Compound  Symmetry  System  Functional  Remark  Energy difference ΔE with respect to the Amm2 ordered configuration [meV atom⁻¹]
triclinic InGa₂BP₄  P1, triclinic  -  HSE  -  -11.37
orthorhombic Ti₄Ir₂Si₃Ge  Immm, orthorhombic  -  r2SCAN+SOC  doubtful: it includes the strain energy of another functional's geometry  -1.002
Rb2K2Zn2SiGe  Cm  Cm order with 50% unlike pairs  HSE12s  doubtful: it includes the strain energy of another functional's geometry  0.381
triclinic PbSnTe₂  P-1, triclinic  C2/m order  PET-OMat-S (machine-learned potential)  doubtful: it includes the strain energy of another functional's geometry  -1.653